First-principles data

Task: estimate the GGA-PBEsol result for CuPt-ordered GaAlAs2 (space group R3m).
Answer: average volume per atom 22.8 Å³ per atom

Q: What does GGA-PBEsol give for BePbSSe (space group No. 160)?
A: The average volume per atom is 24.2 Å³ per atom.